Calculations on 60.2SnO2·13.6In2O3·26.1GeO2 glass with r2SCAN+rVV10 (remark: a learned potential made the glass) yield a volumetric mass density of 6.243 g/cm^3, a Young's modulus (Y) of 107 GPa, a mean cationic coordination number ⟨CN⟩ of 5.52, an average bond length d_avg of 2.036 Å and a ΔE_form of -1.74 eV per atom. Calculations on Ge33Te47Se20 glass with r2SCAN with HSE06's shift (remark: a learned potential made the glass) yield an index of refraction at 1550 nm of 3.666. Calculations on Si0.78Al0.22O0.738N0.768 glass with r2SCAN with HSE06's shift (remark: a learned potential made the glass) yield a calculated optical gap E_opt from Tauc extrapolation of 5.24 eV and an index of refraction at 633 nm of 1.815. Calculations on Si40As20P9Te31 glass with r2SCAN+rVV10 (remark: a learned potential made the glass) yield a volumetric mass density of 4.008 g/cm^3, a Young's modulus (Y) of 32.1 GPa, an average atomic coordination of 3.09, an average bond length d_avg of 2.439 Å and a ΔE_form of 0.0521 eV per atom. Calculations on amorphous Si48Y36Al16 oxide with r2SCAN meta-GGA (remark: a learned potential made the glass) yield a static dielectric constant of 9.01. With HSE06 hybrid DFT, we obtain for amorphous Sb20Te52S28 (remark: a learned potential made the glass) a calculated band gap excluding tail states of 1.26 eV. Calculations on 84SiO2·16GeO2 glass with r2SCAN with HSE06's shift (remark: a learned potential made the glass) yield a calculated optical gap E_opt from Tauc extrapolation of 6.26 eV and an index of refraction at 633 nm of 1.501. With r2SCAN+rVV10, we obtain for 62.1SiO2·17.2Al2O3·11K2O·9.7P2O5 glass (remark: a learned potential made the glass) a volumetric mass density of 2.337 g/cm^3, a Young's modulus (Y) of 56.6 GPa, a mean cationic coordination number ⟨CN⟩ of 4.60, an average bond length d_avg of 1.986 Å and a ΔE_form of -2.90 eV per atom. With r2SCAN+rVV10, we obtain for As5Se95 glass (remark: a learned potential made the glass) a volumetric mass density of 4.213 g/cm^3, a Young's modulus (Y) of 11.5 GPa, an average atomic coordination of 2.04, an average bond length d_avg of 2.365 Å and a ΔE_form of 0.0782 eV per atom. Calculations on amorphous Y50Nb22La16Al12 oxide with r2SCAN+rVV10 (remark: a learned potential made the glass) yield a volumetric mass density of 5.164 g/cm^3, a Young's modulus (Y) of 94.3 GPa, a mean cationic coordination number ⟨CN⟩ of 6.19, an average bond length d_avg of 2.235 Å and a ΔE_form of -3.55 eV per atom. Calculations on amorphous Si75B25 oxynitride with 47% N with r2SCAN+rVV10 (remark: a learned potential made the glass) yield a volumetric mass density of 2.470 g/cm^3, a Young's modulus (Y) of 125 GPa, a mean cationic coordination number ⟨CN⟩ of 3.74, an average bond length d_avg of 1.636 Å and a ΔE_form of -1.89 eV per atom. Calculations on 68.9SiO2·11.1P2O5·20ZnO glass with r2SCAN with HSE06's shift (remark: a learned potential made the glass) yield a calculated optical gap E_opt from Tauc extrapolation of 5.63 eV and an index of refraction at 633 nm of 1.527.